DFT results

| Crystal | Symmetry | System | Method | N_unpaired (q = +1) | N_unpaired (q = 0) | N_unpaired (q = -1) |
|---|---|---|---|---|---|---|
| tetragonal Cu3Ga3SiSe8 | P-4 | P incorporated on the Si sublattice | r²SCAN with HSE06 band edges | 0.00 | 1 | 0.00 |